Calculated properties

According to ωB97M-V/C-PCM//B3LYP-D4, HF2⁻-induced rupture of the Ge–Cl bond of Ge(OH)3-Cl in aqueous media (extra explicit waters: 3, etchant: 1 M, mechanism: associative) (remark: this method missed its lab check; the change with temperature is unreliable) has a log10 of the Eyring rate constant per bond (s⁻¹) at 80 °C and 1 M etchant of 9.8.

According to LAK on r2SCAN geometries, an In atom (bonded to 5 O and 1 H; to 5 O without the defect; 1.92 Å from the defect) at interstitial H (charge -1; as H on metal; nearest metals In at 1.9 Å, In at 1.9 Å, Zn at 2.7 Å, In at 3.2 Å and In at 3.3 Å) in amorphous oxide with a metal composition of In:Ga:Zn = 3:2:1 (remark: such values missed their lab check, which had only other elements; a learned potential made the glass; usually not the lowest form at this charge) has a ¹¹⁵In C_Q of 189 MHz.

According to optB88-vdW//rev-vdW-DF2, the fragmentation of the cyclic adsorbate C(CH3)(SiI2)CHCHCHCH into methyl-Cp and SiI2 adspecies on the silicon-terminated (011) facet of PtSi in the b < a < c setting (remark: not checked against measurements) has a surface reaction energy ΔE, each adsorbate in its own cell of 0.36 eV.

According to r²SCAN, Mg at the Hf position (MgHf) in monoclinic HfO2 (space group #14) has a closest magnesium–oxygen distance, charge state -1 of 2.01 angstrom and a distance of the Mg atom from the lattice site, charge -1 of 0.18 angstrom.

At the r2SCAN+rVV10 level, the reaction Cl* + H* → HCl (ligand's removal by adsorbed hydrogen; following HCl → Cl* + H*) on bare W(110) (1.13 nm² cell) shows a Bader charge on the reacting Cl atom in the transition state of -0.35 e and a Bader charge on the reacting H atom in the transition state of 0.32 e.

At the HSE06-D3(BJ)//r2SCAN+rVV10 level, trichloro(cyclopentadienyl)hafnium adsorbed on a-Si3N4 with an areal density of 4.3 per nm² for NH2 and 4.3 per nm² for NH (surface cell area 1.16 nm²) (remark: not checked against measurements; one patch of a glass that a learned potential made; the slab has a lower form) shows a molecular adsorption energy, E(surface + molecule) − E(surface) − E(molecule) of -1.71 eV.

At the detailed balance with unit sticking on optB88-vdW//rev-vdW-DF2 level, AlH2(iPr-amd) adsorbed on Al/Co-terminated CoAl(110) (iPr-amd: N,N'-diisopropylacetamidinate) (remark: the same calculation in rev-vdW-DF2 missed its lab check on binding energies) shows a log10 of the rate constant for desorption in s⁻¹ at 200 °C of -22.1, a log10 of the rate constant for desorption in s⁻¹ at 300 °C of -15.1 and a log10 of the rate constant for desorption in s⁻¹ at 400 °C of -10.1.

According to transition-state theory on optB88-vdW//r2SCAN+rVV10, the reaction acetone → C3H5O* + H* (by C-H scission, with the H going to the surface's N) on clean TiN(100) surface (surface cell area 1.16 nm², p = 10 Pa) (remark: r2SCAN+rVV10 missed its lab check on sticking probabilities; its electronic state is in doubt; the product can fall back, so it assumes a further step that takes 1 s; with estimated vibrations) has a log10 of the site-normalized net reaction rate in s⁻¹ at 150 °C, with competing channels neglected of -5.5, a log10 of the site-normalized net reaction rate in s⁻¹ at 250 °C, with competing channels neglected of -7.1, a log10 of the site-normalized net reaction rate in s⁻¹ at 350 °C, with competing channels neglected of -8.1 and a log10 of the site-normalized net reaction rate in s⁻¹ at 450 °C, with competing channels neglected of -8.9.

According to LAK on r2SCAN geometries, an O atom (bonded to 2 In and 2 Zn; 3.54 Å from the defect) at an O vacancy (charge 0; the missing O was bonded to 2 In and 2 Zn; nearest metals Zn at 1.6 Å, Zn at 1.8 Å, In at 1.9 Å, In at 2.8 Å and Zn at 2.9 Å) in amorphous ternary oxide containing indium and zinc in a mole ratio of 1 to 3 (remark: such values missed their lab check; a learned potential made the glass) has a C_Q(¹⁷O) of 1.48 MHz.

At the RPBE//rev-vdW-DF2 level, the reaction MoHCp2* → MoH(Cp)* + (Cp)* on Si-terminated Mo3Si(110) (remark: this method puts whole depositions too far uphill) shows a surface reaction energy ΔE, each adsorbate in its own cell of -1.24 eV.

According to RPBE//rev-vdW-DF2, CH3C(N)CHO(ads) → CH3C(N)CO(ads) + H(ads) on the Cu(111) surface has a reaction barrier measured from the adsorbed reactant of 1.10 eV.

According to ωB97X-D3(BJ) (ωB97X-V for some structures), the gas-phase protolysis Ru(C2H5)Cp(CO)2 + HCOOH → Ru(C2H5)(HCOO)(CO)2 + CpH has a S(TS) − S(separated reactants) at 298 K and 1 bar on the singlet spin surface of -175.2 J/(mol K) and a ZPVE term in the enthalpy barrier for the singlet channel with respect to infinitely separated reactants of -12.7 kJ/mol.